Simulation summary

Task: estimate the HSE06 ΔSCF on r2SCAN geometries result for a nitrogen–silicon divacancy (V_N–V_Si) in beta-silicon nitride (charge -1, on the N site with 3 Si at 1.73 Å and the N site with 3 Si at 1.73 to 1.74 Å, atom: N with 1 N at 1.52 Å and 2 Si at 1.72 to 1.76 Å, part of the defect) (remark: such values missed their lab check).
Answer: ΔEB(N 1s) relative to the perfect-crystal N site average 0.61 eV

Q: What does r2SCAN ΔSCF on r2SCAN+rVV10 geometries give for an N atom (in C3H10N, which has no bond to the surface; bonded to 2 H and 2 C; donating 2 H bonds to O) of reacted HNEtMe (turned into C3H10N (with H from the slab, with no bond to the surface)) on OH-terminated α-quartz SiO₂(0001) with 9.7 OH nm⁻² as geminal silanols (θ = 0.70 nm⁻²) (remark: not checked against measurements; other products may be lower)?
A: The core-level N 1s binding-energy shift (relative to N bonded to H and 2 C in gaseous HNEtMe) is 2.03 eV, the initial-state part of the N 1s shift (relative to N bonded to H and 2 C in gaseous HNEtMe) is 2.99 eV and the final-state (screening) part of the N 1s shift (relative to N bonded to H and 2 C in gaseous HNEtMe) is -0.96 eV.

Task: estimate the HSE06 ΔSCF on r2SCAN+rVV10 geometries result for an N atom (in C10H31N5Ta; bonded to 2 C and Ta; one of 4 alike) of reacted Ta(NMe2)5 (turned into C10H31N5Ta (with H from the slab, on Hf and O)) on hydroxylated (1̄11) face of monoclinic-phase HfO₂ bearing 2.3 terminal and 2.3 bridging OH groups per square nanometer (θ = 0.76 nm⁻²) (remark: not checked against measurements; other products may be lower).
Answer: core-level N 1s binding-energy shift (relative to N bonded to 2 C and Ta in gaseous Ta(NMe2)5, the mean over its unlike such atoms) -0.57 eV

Task: estimate the PBEsol ΔSCF on r2SCAN+rVV10 geometries result for an N atom (bonded to N, and to Si of the surface) of intact adsorbed N2O on p(2×2) asymmetric-dimer reconstruction of clean Si(100) (θ = 0.85 nm⁻²) (remark: not checked against measurements; at best metastable, as a reacted form is lower; less sure, as electrons probably drifted into a level that the hole pulls down).
Answer: chemical shift ΔEb of the nitrogen 1s binding energy relative to nitrogen bonded to nitrogen in N₂O vapour -5.92 eV

Task: estimate the r2SCAN ΔSCF on r2SCAN+rVV10 geometries result for an N atom (in C8H24N4Ta; bonded to 2 C and Ta; one of 2 alike) of reacted Ta(NMe2)5 (split into C8H24N4Ta (on Mo) and C2H6N (on Mo)) on clean Mo(110) surface (θ = 0.89 nm⁻²) (remark: not checked against measurements; other products may be lower; the hole is probably overscreened in this small cell; a charge-transfer final state, so the main line may lie higher).
Answer: N 1s CLS vs. the average over distinct N sites bonded to 2 C and Ta in gaseous pentakis(dimethylamido)tantalum(V), aligned to the vacuum level by adding the adsorbate-free slab's work function -0.18 eV and final-state (screening) part of the N 1s shift (relative to N bonded to 2 C and Ta in gaseous Ta(NMe2)5, the mean over its unlike such atoms, after adding the adsorbate-free surface's work function) -1.71 eV

Task: estimate the r2SCAN ΔSCF on r2SCAN+rVV10 geometries result for an N atom (bonded to H, C and N, and to Ru of the surface) of intact adsorbed 1,2,4-triazole on clean Ru(0001) surface (θ = 0.99 nm⁻²) (remark: not checked against measurements).
Answer: core-level N 1s binding-energy shift (relative to N bonded to H, C and N in gaseous triazole, after adding the adsorbate-free surface's work function) -1.99 eV, initial-state part of the N 1s shift (relative to N bonded to H, C and N in gaseous triazole, after adding the adsorbate-free surface's work function) 1.30 eV and final-state (screening) part of the N 1s shift (relative to N bonded to H, C and N in gaseous triazole, after adding the adsorbate-free surface's work function) -3.29 eV